DFT results

Calculations on the gas-phase electron-impact dissociative ionization WF₅Cl + e⁻ → F⁺ + WF₄Cl + 2e⁻ with B2GP-PLYP-D3(BJ)//ωB97X-D3(BJ) (remark: not checked against measurements) yield a 0 K thermochemical limit for the reaction of 22.07 eV.

With B2GP-PLYP-D3(BJ)//ωB97X-D3(BJ), we obtain for the gas-phase dissociative electron attachment e⁻ + B(vinyl)3 → B(vinyl)2 + C2H3⁻ (remark: not checked against measurements; spin-contaminated) a 0 K thermochemical limit for the reaction of 4.05 eV.

Calculations on the SiF₂/NiSi(010) adsorption system, bare substrate, Pnma axes with b < a and b < c (coverage 0.89 per nm², intact) with vdW-DF2 (remark: not checked against measurements; the thin slab distorts; the surface is metastable, as it has a lower form; at best metastable, as a reacted form is lower in r2SCAN+rVV10) yield an electronic adsorption energy ΔE_ads, exothermic negative of -1.58 eV.

Calculations on Al vacancy in ZrAl in Cmcm with r²SCAN (remark: it's magnetic in only some functionals) yield a ΔV_rel, 192-site supercell of -5.3 Å3 and a distance from the vacancy to the nearest Al atom of 2.61 angstrom.

With HISS, we obtain for F on O's site in amorphous In-Ga oxide (In:Ga = 3:1) (at an O site originally bonded to Ga at 1.97 Å, In at 2.12 Å, In at 2.19 Å, In at 2.32 Å) (remark: a learned potential made the glass; not checked against measurements; one site in one model) a reaction energy ΔE for V_O (charge +2) + ½F₂ → filled site (charge +1) with EF at the conduction band minimum (negative if favourable) of -4.55 eV.

With r²SCAN, we obtain for paired Ni and Si vacancies in dinickel silicide in Pnma (remark: not checked against measurements; a lower path may exist) a migration volume for diffusion along [100] of 0.5 Å3, a Vineyard attempt frequency along a of 25 THz and a modulus of the transition state's imaginary vibrational frequency for the jump along the a axis of 4.5 THz.

Calculations on the aqueous cleavage of the In-N bond of In(OH)2(H2O)-NHIn(OH)2(H2O) (a cluster model of InN) by water (3 further explicit waters, in pure water, hydrolysis) with ωB97M-V/C-PCM//B3LYP-D4 (remark: this method missed its lab check; the change with temperature is unreliable; the metal has fewer neighbors than in many solids, so may react far more easily than its film; the metal may hold too few waters; ωB97M-V's barriers on metals are below measured ones; forms with a further bridge, which can be much lower, were left out) yield a log10 of the Eyring rate constant per bond (s⁻¹) in pure water at 80 °C of 3.3 and a log10 of the Eyring rate constant per bond (s⁻¹) in pure water at 160 °C of 5.1.

Calculations on the gas-phase dissociative ionization e⁻ + SiCl3(Me-amd) → SiCl2(Me-amd)⁺ + Cl + 2 e⁻ (Me-amd: N,N'-dimethylacetamidinato) with B2GP-PLYP-D3(BJ)//ωB97X-D3(BJ) (remark: not checked against measurements) yield a 0 K thermochemical limit for the reaction of 9.37 eV.

Calculations on bond scission in a free In(SiH₃)₃ molecule to form In(SiH₃)₂ and SiH₃ with ωB97M-V//ωB97X-D3(BJ) (remark: not checked against measurements) yield a bond dissociation energy D_0 of 2.64 eV.

With r²SCAN, we obtain for Eu-substituted polar orthorhombic Hf₀.₅Zr₀.₅O₂ with Eu on 18.8% of cation sites and 4.69% of the O sites vacant to compensate it (stress-free, one quasi-random Hf13Zr13Eu6O61 cell) (remark: not checked against measurements; the polar phase is strongly distorted; a more distorted form of the stress-free polar phase is lower) a lattice constant a of 5.278 angstrom, a b of 5.158 angstrom and a unit-cell dimension along the c axis of 5.171 angstrom.

Calculations on silicon nitride in P6₃/m (β-Si3N4-type structure, in shear on (01-10) along [0001], other stresses relaxed) with GGA-PBEsol yield a true (Cauchy) shear stress when sheared by 21% of 17.3 GPa, a true (Cauchy) shear stress when sheared by 22.8% of 17.8 GPa and a true (Cauchy) shear stress when sheared by 23.6% of 17.6 GPa.

With HSE06-D3(BJ)//r2SCAN+rVV10, we obtain for the reaction O-H* + SiMe3(NMe2) + MeNH2 → O-SiMe3* + HNMe2 + MeNH2 (first ligand exchange) on α-cristobalite SiO₂(101) terminated by 4.9 non-geminal single silanol groups per nm² (1.63 nm² cell) (remark: not checked against measurements) a coadsorption energy Eco-ads of both molecules before they react, negative if bound of -1.83 eV, an overall reaction energy, from separated reactants to separated products of -0.93 eV, an energy of the separated products relative to the separated reactants, at the best site found of -1.10 eV, an energy of reaction from isolated reactants to adsorbed products, before any product desorbs of -1.58 eV and a total E_des of the two product gases of 0.65 eV.